DFT results

Q: What does GGA-PBEsol give for the (001) facet of paratellurite (TeO2) (5.6 Å thick layer)?
A: The mean distance to the nearest neighbour is 1.891 Å, the distance between the film's outermost nuclei is 4.070 Å and the shortest distance between two atoms is 1.830 Å.

Q: What does r2SCAN+D3(BJ) give for the (11-20) surface of InAlNSb in P3m1 (9.7 Å film) (remark: doubtful: it includes the strain energy of another functional's geometry)?
A: The surface energy is 0.31 J/m².